Calculated properties

Y7BeIn8Te16 in R-3m, element: Be
functional: a learned potential, harmonic, on a structure that the potential relaxed and DFT didn't
lowest Γ-point optical phonon frequency from a machine-learned potential (negative if imaginary): -163 cm-1
maximum phonon frequency at Γ from a machine-learned interatomic potential (no NAC): 194 cm-1
lowest vibrational wavenumber among modes that double the unit cell (machine-learned force field, negative when imaginary): -164 cm-1
imaginary soft-mode frequency from an ML potential (most negative value, 0 if none): -164 cm-1
MLIP maximum phonon frequency: 194 cm-1